DFT results

K3Ta2BiO9 [P-3m1], +1.5% biaxial strain in the (0001) plane; HISS; wavenumber of the lowest-lying optical phonon at the Brillouin zone centre (negative if imaginary) 137.2 1/cm
ZrRu2Si [Fm-3m], at p = 3 GPa; LC-ωPBE; theoretical electronic band gap 5.21 eV
CaFeOTe [P21/m], at the lattice parameters of CaFeOSe; DFT-PBEsol; total magnetic moment per atom 0.00 μ_B/atom
Pd2PtIn3 [P-3m1]; PET-OMAD-S (machine-learned potential); transverse elastic wave velocity in the polycrystal 1.619 km/s; θD^el 210.9 K
Li2YBiTe4 [P2/m]; DFT-r2SCAN; static relative permittivity 60.0
Nb2IrPt5 [I4/mmm]; DFT-HSE06; vL (polycrystal) 4.891 km/s; transverse elastic wave velocity in the polycrystal 2.452 km/s; θD^el 329.5 K
MgScMoO4 [Imma]; HISS; density of states within about 0.4 eV of the Fermi energy 0.093 states/eV per atom
BeMgCd2Se4 [P-42m]; DFT-r2SCAN; crystal density 4.791 g cm⁻³; ⟨dNN⟩ 2.409 angstrom; lattice parameter along the a axis 5.840 angstrom; lattice constant c 5.833 angstrom; average distance between Se and its 4 nearest neighbours 2.536 angstrom